First-principles data

According to DFT (r2SCAN), CaSiP2 (I-42d) has an EFG tensor eigenvalue V_zz for Ca of 3.53 ×10²¹ V/m², a Ca-site field-gradient asymmetry parameter of 0.00, a size of the Ca NMR quadrupolar coupling C_Q of 3.49 MHz, a maximum calcium nuclear quadrupole resonance (NQR) frequency of 0.747 MHz, an EFG tensor eigenvalue V_zz for Si of 2.52 ×10²¹ V/m² and a Si-site field-gradient asymmetry parameter of 0.00.
At the DFT (r2SCAN) level, LaMg5Cu2 (Immm) shows an EFG tensor eigenvalue V_zz for La of 11.5 ×10²¹ V/m², a La-site field-gradient asymmetry parameter of 0.31, a size of the La NMR quadrupolar coupling C_Q of 57.2 MHz, a maximum lanthanum nuclear quadrupole resonance (NQR) frequency of 12.1 MHz, an EFG tensor eigenvalue V_zz for Cu of 0.42 ×10²¹ V/m² and a Cu-site field-gradient asymmetry parameter of 0.17.
At the DFT (r2SCAN) level, YMgFe (Cmcm) shows an EFG tensor eigenvalue V_zz for Fe of 7.43 ×10²¹ V/m² and a Fe-site field-gradient asymmetry parameter of 0.07.
At the DFT (r2SCAN) level, ScTi2AlC (P4/mmm) shows an EFG tensor eigenvalue V_zz for C of 0.61 ×10²¹ V/m² and a C-site field-gradient asymmetry parameter of 0.00.